Simulation summary

La2Zn4Al3Si (C222) / r2SCAN / lattice constant a 6.084 Å / lattice constant b 6.107 Å / lattice constant c 10.53 Å
magnesium hexafluorostannate (R-3), Bi(Sn), site fraction 1/4 / LAK (remark: doubtful: it includes the strain energy of another functional's geometry) / substitution energy 3.69 eV
AuAsTe (C2/m), (100) surface, 17.2 Å thick film / r2SCAN / work function 4.46 eV
ordered W0.5Mo0.5SeTe (Cm), isolated sheet, 1-layer / rVV10 / formation energy -0.20 eV/atom
LaPdIn4 (P21/m), Cd substituting for In (6-fold site), 1 in 16 / PBEsol / substitution energy 0.08 eV
Ru3CuAl4 (Pmmm) / LDA / density of states within about 0.4 eV of the Fermi level 0.333 states/eV per atom
Cs2PuO2Cl4 (C2/m), (001) surface, 5.9 Å film / PBEsol (remark: doubtful: the run may have ended in a false, metastable or unconverged electronic or spin state) / electron affinity 5.42 eV
ordered Sn0.5Ge0.5S0.25Se1.75 (Pm), Ga(Ge) (next to 2 S and 4 Se), site fraction 1/4 / r2SCAN+D3(BJ) (remark: doubtful: it relaxed to a cell whose proportions differ from the given one's by over 8%) / substitution energy -0.34 eV
Hf3TiIn (Cmcm), (001) surface, 4.4 Å thick film / r2SCAN / work function 3.76 eV
Y2RhSn (P21/m) / PBEsol / bulk modulus 78 GPa
Pt3Ge (I4/mcm) / MS-B86bl / density of states within about 0.4 eV of the Fermi level 0.388 states/eV per atom
Hg2Zn4S5Se (P3m1), neutral V(Hg) (site 2 of 2), 36-atom host supercell / HSE06 (remark: doubtful: the moment doesn't fit the electron count, so bands are partly filled on this k-mesh) / theoretical widest gap near the Fermi level 1.144 eV / theoretical gap between filled and empty levels 0.000 eV / net spin moment of the cell 0.500 μB / largest spin moment on one atom 0.087 μB
monoclinic indium orthotantalate, Pt(Ta), x_Pt = 25% / AM05 / net spin moment of the cell 1 μB / largest spin moment on one atom 0.344 μB
Ta3Mo (P-1), neutral Ta(Mo), 32-atom supercell, Ta-rich conditions / r2SCAN+SOC (remark: doubtful: it includes the strain energy of another functional's geometry) / formation energy -0.04 eV
Ta3TiRu4Ni4Pt4 (Immm) / PBEsol / density of states within about 0.4 eV of the Fermi level 0.747 states/eV per atom / energy of mixing from TaRuNiPt and TiRuNiPt in the Pmmm structure -3.995 meV/atom
AgAlGeSe4 (I-4), Br substituting for Se, 1 in 20 / DD-RSH-CAM / theoretical widest gap near the Fermi level 1.238 eV / theoretical gap between filled and empty levels 1.238 eV / net spin moment of the cell 1 μB / largest spin moment on one atom 0.237 μB [expt.: undoped AgAlGeSe4 (phase not stated): band gap = 2.02 eV]